Within optB88-vdW//rev-vdW-DF2, the surface reaction CH3C(CH2)N_ads → CH3C(CH)N_ads + H_ads on NiSi(010) terminated by both Ni and Si atoms (axis convention b < a < c) (remark: not checked against measurements) is found to have a reaction energy for separately adsorbed reactants and products of 0.17 eV.